interfacial As dangling bond (two Ga and one As back-bond) in Al$_2$O$_3$ on As-terminated GaAs(001), 1.6 Å into the GaAs from interface 2, the lower As-terminated (001) face of GaAs against Al2O3, total charge 0, reaction: As-H + H′2 → As-H′ + HH′
functional: HISS
remark: one path at one site in one model; an end point may not be fully relaxed; the path dips below its end; not checked against measurements
final-state energy minus the summed energies of the separate neutral passivated site and gas-phase H$_2$ molecule: 0.23 eV